Formula	Space group	Case	Functional	Result
Ni4InSn2Sb	I4/mmm, No. 139	-	PBEsol+DMFT	long-time d-shell moment in the paramagnet (maximum over sites) 0.079 μ_B; maximum equal-time d-shell moment 0.944 μ_B; quasiparticle mass enhancement 1.226
V5C4N	R-3m	-	PBEsol+DMFT	long-time d-shell moment in the paramagnet (maximum over sites) 0.243 μ_B; maximum equal-time d-shell moment 1.760 μ_B; quasiparticle mass enhancement 1.268
Rb2MnI6	Fm-3m	-	PBEsol+DMFT	long-time d-shell moment in the paramagnet (maximum over sites) 3.778 μ_B; maximum equal-time d-shell moment 3.942 μ_B
Mn4AgC2As	P-6m2	-	PBEsol+DMFT	long-time d-shell moment in the paramagnet (maximum over sites) 2.379 μ_B; maximum equal-time d-shell moment 2.869 μ_B
FePd6Ni2	Fmmm	-1.2% biaxial strain in the (001) plane	PBEsol+DMFT	long-time d-shell moment in the paramagnet (maximum over sites) 2.974 μ_B; maximum equal-time d-shell moment 3.093 μ_B
Cd2NiC10N4O8H14Cl4	P-1, No. 2	-	PBEsol+DMFT	long-time d-shell moment in the paramagnet (maximum over sites) 1.851 μ_B; maximum equal-time d-shell moment 1.895 μ_B
Ti4FeC2N3	R3m, No. 160	-	PBEsol+DMFT	long-time d-shell moment in the paramagnet (maximum over sites) 0.065 μ_B; maximum equal-time d-shell moment 1.481 μ_B; quasiparticle mass enhancement 1.129
SrCuO2	Cmcm	-3.6% uniaxial strain along [001], other dimensions held	PBEsol+DMFT	long-time d-shell moment in the paramagnet (maximum over sites) 0.786 μ_B; maximum equal-time d-shell moment 0.918 μ_B
MgMoN2	P6_3mc, No. 186	-	PBEsol+DMFT	long-time d-shell moment in the paramagnet (maximum over sites) 0.000 μ_B; maximum equal-time d-shell moment 1.654 μ_B
TiAlO3	Pnma	-1.5% uniaxial strain along [010]	PBEsol+DMFT	long-time d-shell moment in the paramagnet (maximum over sites) 0.969 μ_B; maximum equal-time d-shell moment 1.321 μ_B
ScNb2O6	P2_1, No. 4	uniaxially strained by -1% along [100]	PBEsol+DMFT	long-time d-shell moment in the paramagnet (maximum over sites) 0.224 μ_B; maximum equal-time d-shell moment 1.413 μ_B; quasiparticle mass enhancement 1.281
Hf2NbSi2Ge	Cmmm	-	PBEsol+DMFT	long-time d-shell moment in the paramagnet (maximum over sites) 0.116 μ_B; maximum equal-time d-shell moment 1.696 μ_B; quasiparticle mass enhancement 1.041
TaNb2Si2	P4/mbm, No. 127	under biaxial strain of -0.8% in the (110) plane	PBEsol+DMFT	long-time d-shell moment in the paramagnet (maximum over sites) 0.057 μ_B; maximum equal-time d-shell moment 1.704 μ_B; quasiparticle mass enhancement 1.046
CrAl	Fd-3m	-	PBEsol+DMFT	long-time d-shell moment in the paramagnet (maximum over sites) 0.151 μ_B; maximum equal-time d-shell moment 1.991 μ_B; quasiparticle mass enhancement 1.299
CoPd5	R32, No. 155	under biaxial strain of -3% in the (0001) plane	PBEsol+DMFT	long-time d-shell moment in the paramagnet (maximum over sites) 1.879 μ_B; maximum equal-time d-shell moment 2.018 μ_B; quasiparticle mass enhancement 2.350
CoAsS	P21/c	-	PBEsol+DMFT	long-time d-shell moment in the paramagnet (maximum over sites) 0.000 μ_B; maximum equal-time d-shell moment 1.320 μ_B
Cu2MoCl6	R-3, No. 148	-	PBEsol+DMFT	long-time d-shell moment in the paramagnet (maximum over sites) 2.086 μ_B; maximum equal-time d-shell moment 2.546 μ_B
ZnNi3O4	Pm-3n, No. 223	-	PBEsol+DMFT	long-time d-shell moment in the paramagnet (maximum over sites) 1.292 μ_B; maximum equal-time d-shell moment 1.612 μ_B; quasiparticle mass enhancement 7.760
SrCaNi4F12	C2/m, No. 12	under biaxial strain of +1% in the (001) plane	PBEsol+DMFT	long-time d-shell moment in the paramagnet (maximum over sites) 1.935 μ_B; maximum equal-time d-shell moment 1.951 μ_B
cupric oxide	P4_2/mmc, No. 131	+4.5% [001]/[100] shear strain	PBEsol+DMFT	long-time d-shell moment in the paramagnet (maximum over sites) 0.832 μ_B; maximum equal-time d-shell moment 0.937 μ_B
SrRuFeO6	P-31c	-4.5% biaxial strain in the (0001) plane	PBEsol+DMFT	long-time d-shell moment in the paramagnet (maximum over sites) 2.827 μ_B; maximum equal-time d-shell moment 3.078 μ_B
PtCuF4	Immm	+3% uniaxial strain along [100], other dimensions held	PBEsol+DMFT	long-time d-shell moment in the paramagnet (maximum over sites) 0.965 μ_B; maximum equal-time d-shell moment 0.994 μ_B
CoPt7	Fm-3m, No. 225	under biaxial strain of +1% in the (001) plane	PBEsol+DMFT	long-time d-shell moment in the paramagnet (maximum over sites) 1.892 μ_B; maximum equal-time d-shell moment 2.010 μ_B
Fe2PtAlC	P4/mmm	on the lattice of Fe2NiAlC	PBEsol+DMFT	long-time d-shell moment in the paramagnet (maximum over sites) 0.544 μ_B; maximum equal-time d-shell moment 1.760 μ_B; quasiparticle mass enhancement 1.843